an As vacancy near the interface of Al2O3 on Ga-terminated GaAs(001) (1.7 Å into the GaAs from interface 1, the upper cation-terminated (001) face of GaAs against Al2O3, at a site bonded to 4 Ga, Fermi level at the VBM of GaAs, against grey As) was studied in HISS (remark: one site in one model; includes a wider rearrangement of the stack; not converged with the cell's size; not checked against measurements), where its defect formation energy E_f for q = -1 equals 4.61 eV.
an O vacancy near the interface of amorphous HfO2 on amorphous SiO2 (0.6 Å into the amorphous HfO2 from interface 2, total charge +2, reaction: H in the O vacancy + H on a nearby anion → the vacancy + H2) was studied in r2SCAN (remark: one path at one site in one model; may include a change elsewhere in the stack; an end point may not be fully relaxed; the products have a lower arrangement; not checked against measurements), where its back-reaction barrier, E_b,rev equals 1.04 eV.
Within PBE0-D3(BJ)/SMD//B3LYP-D4, the oxidation of the Ga–P bond in the GaP cluster model Ga(OH)₂(H₂O)-PH₂ by H₂O₂ in aqueous solution (no extra waters treated explicitly, 1 molar etchant, oxidation in multiple steps) (remark: this method missed its lab check; includes the metal's uptake of water; the metal may hold too few waters) is found to have a relative free energy of the product complex (PC) at 25 °C, with the sum of the isolated reactants set to zero of -339.2 kJ mol⁻¹.
InGaZnO₄ (R3m) containing 1.4×10²¹ cm⁻³ of Re_Zn defects (11.1% of Zn sites) (crystal with Ga and Zn in separate layers, ordered array of neutral dopants, lattice fixed at undoped r2SCAN, site symmetry 1, no SOC) was studied in r2SCAN (remark: not checked against measurements; another form is close in energy, and other methods may prefer it; the conduction band edge is ill-defined), where its doping-induced conduction band edge shift ΔE_c for the lowest split level (majority spin) equals -0.286 eV, its percentage spectral weight in the lowest-lying majority-spin level of the split conduction band bottom equals 69 %, its energy shift upon doping of the second-lowest majority-spin level of the split conduction band minimum equals 0.456 eV and its majority-spin weight of the second-lowest level split from the CBM equals 29 %.
The La_{Ca}-V_{Ca} complex in fluorite CaF₂ (global-minimum configuration found for each charge state) was studied in DD-r2SCAN (remark: not checked against measurements), where its relaxation volume at charge -1, Fermi level at the top of the valence band equals 21.1 Å^3, its charge-state -1 relaxation volume, Fermi level pinned to the conduction band edge equals 9.7 Å^3, its biaxial strain coefficient of the defect formation energy ((001) plane, tensile positive), lowest value over all orientations, charge state -1, Fermi energy at the valence-band edge equals -189 meV/%, its largest (most positive) strain derivative of the formation energy among defect orientations, (001) biaxial tension, charge state -1, Fermi level at the valence band maximum equals -158 meV/%, its minimum ∂E_form/∂ε over orientations, uniaxial tension along [110] with lateral relaxation, charge state -1, Fermi level at E_v equals -53 meV/% and its strain coefficient of the formation energy (tension positive) for uniaxial loading along [110] with free lateral relaxation, most positive over orientations, charge -1, Fermi level at E_V equals -35 meV/%.
Within PBEsol ΔSCF on HSE06 geometries, an O atom (bonded to 3 Hf at 2.03 to 2.29 Å; 2.4 Å from the defect's centre; 3.2 Å into the amorphous HfO2 from the SiO2/HfO2 interface nearest the channel's upper face) at an O vacancy (charge 0; 2.9 Å into the amorphous HfO2 from the SiO2/HfO2 interface nearest the channel's upper face) in a stack of HfO₂/SiO₂ gate stack on Si(110) (remark: atoms' shifts narrowly missed their lab check; one small model of the interface; includes this model's interface dipole; not converged with the cell's size) is found to have an O 1s core-electron binding energy (CEBE) minus its mean inside the amorphous SiO₂ on the channel's top face without the defect of -1.57 eV and an initial-state component of the O 1s BE shift with respect to the mean line in the undefected amorphous SiO₂ on the channel's upper face of -0.20 eV.
In on Al's site near the interface of Al2O3 on As-terminated In0.5Ga0.5As(001) (0.4 Å into the amorphous Al2O3 from interface 1, the upper As-terminated (001) face of In0.5Ga0.5As against Al2O3, at a site bonded to 4 O, Fermi level at the VBM of In0.5Ga0.5As, against tetragonal In and fcc Al) was studied in HISS (remark: one site in one model; includes a wider rearrangement of the stack; a hybrid's energy for a metal is a doubtful reference; not checked against measurements), where its defect formation energy E_f for q = 0 equals 3.71 eV.
NO on unpassivated In₀.₅Ga₀.₅As(110) (molecularly adsorbed at 0.69 per nm²) was studied in RPBE-D3//r2SCAN+rVV10 (remark: the same calculation in r2SCAN+rVV10 missed its lab check; the alloy is an ordered stand-in; a bond of the surface opens), where its adsorption energy (negative if bound) equals -0.04 eV.
Within HSE06 ΔSCF on r2SCAN geometries, a Ga atom (neighbours O at 1.84, 1.87 and 1.87 Å; H at 1.56 Å; nearest metal Zn at 3.08 Å; 1.56 Å from the defect) at an O vacancy holding one H (charge +1; as H on metal; the missing O was bonded to 2 Ga and 1 Zn; nearest metals Ga at 1.8 Å, Zn at 2.1 Å, Ga at 2.7 Å, Ga at 3.6 Å and Ga at 3.6 Å) in amorphous GaZnO_x (Ga/Zn = 2/1) (remark: not checked against measurements; a learned potential made the glass; without the cell's charged background, about 0.2 eV higher per unit of positive charge) is found to have a Ga 2p core-level binding energy shift relative to the Ga average in the defect-free film of -0.21 eV.
a ferroelectric Pca2_1 ZrO₂(001) film sandwiched between B-terminated TiB₂(0001) electrodes under short-circuit conditions (8 cation planes thick, AlB2-type TiB2 strained to fit the film, abrupt single-domain model, polarization counted from cubic fluorite, at the interface that the polarization points away from) was studied in r2SCAN+rVV10 (remark: not checked against measurements), where its 2D density of O(film)···B(electrode) close contacts equals 12.5 per nm², its shortest O(film)–B(electrode) distance equals 1.47 Å, its average O(film)–B(electrode) contact distance equals 1.52 Å, its 2D density of Zr(film)···B(electrode) close contacts equals 16.3 per nm², its shortest Zr(film)–B(electrode) distance equals 2.66 Å and its average Zr(film)–B(electrode) contact distance equals 2.89 Å.
The band of the bend of OH bonded to Si (the highest in wavenumber of 3 such; one mode per cell) at the reacting site after the step O-Ru(C5H5)(CO)2* + H2O → O-Ru(OH)(CO)2* + CpH (earlier: RuCpEt(CO)2 binds at O-H and loses Et as C2H6) on OH-terminated α-cristobalite SiO₂(101) with 4.9 single Si-OH groups per nm² (slab model with a cell area of 1.6 nm²) was studied in PBEsol (remark: not checked against measurements; the product may have lower forms), where its IR intensity per cell with the field normal to the surface equals 1.3 km/mol.
Within r2SCAN with HSE06 band edges, Ba on Mg's site in MgZn7Se8 (F-43m) (an ordered alloy) is found to have an upper limit of the stable charge-state range of 1 e and a lowest stable defect charge state of 0.00 e.
O_i near the Al₂SiO₅/GaN(0001) interface (0.0 Å into the amorphous Al2SiO5 from interface 2, the N face, (000-1), of GaN against Al2SiO5, bonded to 1 Al + 3 Ga at charge +2, bonded to 1 Ga + 2 Si at charge -2) was studied in HISS (remark: one site in one model; a metastable level in HSE06; the same calculation in HSE06 missed its lab check), where its ε(0/-1) − E_VBM, GaN equals 3.33 eV and its ε(-1/-2) − E_VBM, GaN equals 2.64 eV.
Within RPBE//rev-vdW-DF2, the reaction Al(N(CH3)2)2F* → Al(N(CH3)2)F* + N(CH3)2* on Al-terminated D023-ZrAl3(110) (remark: this method puts whole depositions too far uphill) is found to have a reaction energy with each species adsorbed separately of -0.24 eV.
the [Y(C₄H₅O₆)(H₂O)₆]²⁺ complex in water (dodecahedral, singlet, ligand bound by 1 alcohol OH and 1 carboxyl O, protonated at alcohol O, carboxyl O and coordinated alcohol O; ligand, in any protonation state: L-tartrate) was studied in ωB97M-V/SMD//B3LYP-D4 with 12 explicit outer waters, where its summed IAO partial charge of the outer waters equals 0.51 e.
Within PBEsol on HSE06 geometries, the As_{Ga}-Te_{As} complex in zincblende GaAs (F-43m) (charge 0, spin 1/2, about C3v symmetry, nucleus: Te with 3 Ga at 2.63 Å, part of the defect, 3.43 Å from the atom with the most spin) is found to have a net unpaired spin inside the atomic Voronoi polyhedron of 0.023 electrons.